## HfO2 (hafnium dioxide), O recoil, monoclinic baddeleyite, a < b < c, β = 99°, bonded to 3 Hf, 192-atom supercell at 0 K, recoil along [1 -0.98 0.34], 17° from pointing at a bonded neighbour, impact parameter 0.6 Å to the Hf atom 2.0 Å ahead, single trajectory at 42.8 eV recoil energy
r2SCAN molecular dynamics results
remark: the pseudopotentials are a few % off in the closest collision
potential energy over the perfect crystal's (at 311.56 fs): 16.72 eV
potential energy over the perfect crystal's (at 469.05 fs): 14.27 eV
potential energy over the perfect crystal's (at 701.54 fs): 10.46 eV

## GaAs (gallium(III) arsenide), Pt interstitial, charge +1, spin 1/2, about C1 symmetry, nucleus: Pt with 3 As at 2.36 to 2.62 Å and 3 Ga at 2.43 to 2.73 Å, part of the defect, 2.36 Å from the atom with the most spin
DD-PBE0 on HSE06 geometries results
net spin on the atom (in its Voronoi cell): 0.143 electrons

## cubic diamond (carbon), Al at a substitutional site complexed with B at a substitutional site, charge -1, spin 1/2, about C3v symmetry, nucleus: C with 4 C at 1.52 to 1.55 Å, 2.28 Å from the atom with the most spin, mean of 3 alike
r2SCAN on HSE06 geometries results
remark: in a test radical the isotropic part was over 25% off the all-electron value
isotropic ¹³C hyperfine coupling a: 42.7 MHz
axial ¹³C hyperfine coupling b (A∥ = a + 2b): 4.84 MHz

## amorphous InGaZnO4 with 6.9 OH per nm², band of the bend of NH bonded to C and Si (mixed with the antisymmetric deformation of CH3 bonded to C; the higher in wavenumber of 2 such; one mode per cell) at the reacting site before the step O-H* + O-SiH2(NHtBu)* → (O)2SiH2* + tBuNH2 (earlier: SiH2(NHtBu)2 binds at O-H and loses NHtBu as tBuNH2), 1.2 nm² cell
r2SCAN+rVV10 results
remark: one small patch, and a learned potential made the glass
share of the named motion in the band: 52 %

## Ni(dmap)2 adsorbed on Ni/Si-terminated NiSi(111) precovered with 13.0 Si per nm², 1.54 nm² cell, dmap: 1-dimethylamino-2-propoxide
rev-vdW-DF2 results
remark: this method missed its lab check on clean surfaces; the search may have missed a lower arrangement of the layer
adsorption energy (negative if bound): -1.75 eV

## single Pd atom adsorbed on monolayer 1T-HfS2, unreacted with the surface
GGA-PBEsol results
remark: the same calculation in r2SCAN+rVV10 missed its lab check
binding energy against the free atom (positive if bound): 4.04 eV

## a single Al adatom at a close-packed step of Nb(110)
RPBE results
remark: the same calculation in r2SCAN+rVV10 missed its lab check on metal adatoms; the slab's magnetism may be an artefact
adsorption energy at the step's foot, from the free atom (negative if bound): -3.973 eV

## second transition state in the aqueous cleavage of the Si-H bond of SiH(GeH3)2-H (a cluster model of SiGe) by NH2O⁻, 3 further explicit waters, etchant at 1 mol/L, associative path; at this point: Si-H breaks and 2 H transfers
ωB97M-V/SMD//B3LYP-D4 results
Si-H Wiberg bond order (bond to the leaving group): 0.16
intrinsic atomic orbital charge on the central Si: 0.67 e
intrinsic atomic orbital charge on the leaving H: -0.27 e